First-principles data

C7H13Cl2N3O2 [P21, #4]; r2SCAN+rVV10; energy separation ΔE to the next valence band: 0.00 eV
F7 Fr3 Th1 [Cm, #8]; DFT-r2SCAN; energy separation ΔE to the next valence band: 0.00 eV
Cd1 F9 Rb3 Zn2 [P-3m1, #164]; DFT-r2SCAN; energy separation ΔE to the next valence band: 0.00 eV
C14H8N4S2 [P21/c, #14]; r2SCAN+rVV10; energy separation ΔE to the next valence band: 0.00 eV
Y2TeSeS [C2/m]; r2SCAN+rVV10; energy separation ΔE to the next valence band: 0.16 eV
Na2 Se4 Sn1 Th1 [P2/m, #10]; r2SCAN+rVV10; energy separation ΔE to the next valence band: 1.25 eV
C17H19ClN2Ti [P-1, #2]; r2SCAN+rVV10; energy separation ΔE to the next valence band: 0.17 eV
O4 S1 Te1 [Cc, #9]; DFT-r2SCAN; energy separation ΔE to the next valence band: 0.46 eV
C4H4BrCsN2O3 [P21/c]; r2SCAN+rVV10; energy separation ΔE to the next valence band: 0.00 eV
I2 Si1 Tm2 [R-3m, #166]; r2SCAN+rVV10; energy separation ΔE to the next valence band: 0.00 eV
C7H16AgN3O4 [P-1]; r2SCAN+rVV10; energy separation ΔE to the next valence band: 0.00 eV
Bi1 Ca1 Cl6 Rb1 [P-31c, #163]; r2SCAN+rVV10; energy separation ΔE to the next valence band: 0.00 eV
CdZn4Te4Se [Imm2]; r2SCAN+rVV10; energy separation ΔE to the next valence band: 0.00 eV
Se4 Si1 Sr2 [P21/m, #11]; r2SCAN+rVV10; energy separation ΔE to the next valence band: 0.19 eV
LaHfSbO6 [P-31c]; DFT-r2SCAN; energy separation ΔE to the next valence band: 0.00 eV
Ba2 Cl2 Mg1 S2 [I4/mmm, #139]; r2SCAN+rVV10; energy separation ΔE to the next valence band: 0.33 eV